DFT results

According to r²SCAN+rVV10, W3MoTe6Se2 (space group P-6m2, no. 187) has a formation enthalpy of -0.2 eV atom⁻¹.
At the DFT-r2SCAN level, Ti8WSb2 (space group Immm, no. 71) shows a DOS(EF) (with SOC) of 0.64 per eV per atom.